{"formula": "SrSn0.25Ti0.75O3/Y0.5Bi0.5ScO3 on SrTiO3(001)", "xc": "a dielectric-dependent hybrid + SOC", "hole barrier from SrSn0.25Ti0.75O3 into Y0.5Bi0.5ScO3 [eV]": -1.09, "theoretical bandgap of SrSn0.25Ti0.75O3 [eV]": 3.81, "theoretical bandgap of Y0.5Bi0.5ScO3 [eV]": 4.16}
{"formula": "P6_3/mmc Ta4AlC3 (0001)/Pnma antimony selenide (100) interface", "xc": "r²SCAN+rVV10", "remark": "this method failed a lab check: work of separation", "work per unit area to separate the interface into two free surfaces [J m⁻²]": 2.51}
{"formula": "Al0.7Y0.3O1.5/gallium nitride", "xc": "r²SCAN with hybrid band edges", "remark": "a learned potential made the glass", "hole tunneling barrier [eV]": 1.38}
{"formula": "P-3m1 Mg3Sb2(0001) on F-43m ZnS(100)", "xc": "r²SCAN+rVV10 with HSE06 band edges", "hole barrier from Mg3Sb2 into ZnS [eV]": 2.16, "electron barrier from ZnS into Mg3Sb2 [eV]": -0.722}
{"formula": "Ibam Ba2ZnSb2(010) on Pbam Pb3O4(100)", "xc": "r²SCAN+rVV10 with HSE06 band edges", "hole barrier from Ba2ZnSb2 into Pb3O4 [eV]": 1.40, "electron barrier from Pb3O4 into Ba2ZnSb2 [eV]": 0.272}
{"formula": "Pmn21 Cu2CdGeS4(110) on P63mc ZnO(10-10)", "xc": "r²SCAN+rVV10", "work per unit area to separate the interface into two free surfaces [J m⁻²]": 0.622, "closest atomic contact across the interface [Å]": 2.08, "interface dipole (ID) [eV]": -0.132}
{"formula": "Fm-3m Ag(111) on Fm-3m YN(100)", "xc": "r²SCAN+rVV10", "closest atomic contact across the interface [Å]": 2.47, "interface dipole (ID) [eV]": 1.68}
{"formula": "P-3m1 ZrTe2(0001) on Cm AlGa3N4(010) [wurtzite (11-20)]", "xc": "r²SCAN+rVV10 with HSE06 band edges", "remark": "this method failed a lab check: a barrier's change between two metals on one substrate", "barrier height Φ_Bn [eV]": 2.27, "barrier height Φ_Bp [eV]": 1.46}
{"formula": "P42/mnm TaO2(100) on R-3m TlBiTe2(0001)", "xc": "r²SCAN+rVV10", "closest atomic contact across the interface [Å]": 2.76, "interface dipole (ID) [eV]": 0.882}
{"formula": "Fm-3m holmium monosulfide (100)/Fm-3m copper (110) interface, fit 3", "xc": "r²SCAN+rVV10", "work per unit area to separate the interface into two free surfaces [J m⁻²]": 1.76, "closest atomic contact across the interface [Å]": 2.52, "ΔΦ (HoS relative to Cu) [eV]": -2.14}
{"formula": "film of R-3m sodium lutetium sulfide (0001) on R-3m yttrium oxyfluoride (0001)", "xc": "r²SCAN+rVV10 with HSE06 band edges", "hole barrier from NaLuS2 into YOF [eV]": 3.09, "electron barrier from YOF into NaLuS2 [eV]": -0.323}
{"formula": "Fm-3m iridium (110)/R-3c lanthanum aluminate (10-14) interface", "xc": "r²SCAN+rVV10", "remark": "this method failed a lab check: work of separation", "work per unit area to separate the interface into two free surfaces [J m⁻²]": 1.97}
{"formula": "film of I4/mmm RbAgO (110) on C2/c niobium pentoxide (100), fit 2", "xc": "r²SCAN+rVV10 with HSE06 band edges", "hole barrier from RbAgO into Nb2O5 [eV]": 0.448, "electron barrier from Nb2O5 into RbAgO [eV]": -0.778}
{"formula": "Pm-3m VRh3 (110)/C222_1 Y3TaO7 (100) interface, fit 2", "xc": "r²SCAN+rVV10", "closest atomic contact across the interface [Å]": 1.85, "interface dipole (ID) [eV]": 1.74}
{"formula": "Nb5GaSn2", "sg": "I4/mcm, #140", "xc": "DFT-r2SCAN", "E_form [eV/atom]": -0.31}
{"formula": "P6_3/mmc magnesium (0001)/Pm-3m YPd3 (111) interface", "xc": "r²SCAN+rVV10", "work per unit area to separate the interface into two free surfaces [J m⁻²]": 2.47, "closest atomic contact across the interface [Å]": 2.54, "ΔΦ (Mg relative to YPd3) [eV]": -0.248}
{"formula": "Cmc21 Bi2GeO5(110) on Fd-3m Si(100), fit 2", "xc": "r²SCAN+rVV10 with HSE06 band edges", "hole barrier from Bi2GeO5 into Si [eV]": -2.15, "electron barrier from Si into Bi2GeO5 [eV]": 0.267}
{"formula": "film of Pmc2_1 ScAlN2 (110) [wurtzite (10-10)] on P4_2/mnm tin dioxide (110), fit 2", "xc": "r²SCAN+rVV10 with HSE06 band edges", "hole barrier from ScAlN2 into SnO2 [eV]": 2.04, "electron barrier from SnO2 into ScAlN2 [eV]": 3.40}
{"formula": "Au3Tc on amorphous ZrO2", "xc": "DFT-r2SCAN", "remark": "a learned potential made the glass; this method failed a lab check: effective work function on HfO₂", "EWF [eV]": 4.70}
{"formula": "I4/mmm molybdenum disilicide (101) on P2_1/m vanadium pentoxide (001)", "xc": "r²SCAN+rVV10 with HSE06 band edges", "remark": "this method failed a lab check: a barrier's change between two metals on one substrate", "barrier height Φ_Bn [eV]": 0.303, "barrier height Φ_Bp [eV]": 2.53}
{"formula": "Aurivillius-phase SrBi2Ta2O9", "sg": "Cmc2_1, #36", "case": "partner: Ag(001), face: (1 1 0)", "xc": "r²SCAN+rVV10", "r2SCAN+rVV10 work of adhesion W_ad with Ag(001) [J m⁻²]": 0.62}
{"formula": "film of I4_1/amd zirconium silicate (110) on Pmn2_1 Cu3AsS4 (110)", "xc": "r²SCAN+rVV10 with HSE06 band edges", "hole barrier from ZrSiO4 into Cu3AsS4 [eV]": -3.58, "electron barrier from Cu3AsS4 into ZrSiO4 [eV]": 1.94}
{"formula": "film of P2_1/m PbTi3O7 (100) on I-42d copper gallium diselenide (110)", "xc": "r²SCAN+rVV10 with HSE06 band edges", "hole barrier from PbTi3O7 into CuGaSe2 [eV]": -1.27, "electron barrier from CuGaSe2 into PbTi3O7 [eV]": 0.654}
{"formula": "I4_1/amd titanium dioxide (112)/R-3c lanthanum aluminate (01-12) interface", "xc": "r²SCAN+rVV10", "closest atomic contact across the interface [Å]": 1.82}